amorphous ternary oxide containing indium and zinc in a mole ratio of 5 to 1, In atom (bonded to 5 O; 3.72 Å from the defect) at an O vacancy (charge +2; the missing O was bonded to 1 In and 2 Zn; nearest metals In at 2.4 Å, Zn at 2.4 Å, Zn at 2.7 Å, In at 3.6 Å and In at 3.7 Å) / HSE06 on r2SCAN geometries (remark: such values missed their lab check, which had only other elements; a learned potential made the glass) / ¹¹⁵In quadrupolar coupling constant C_Q: 241 MHz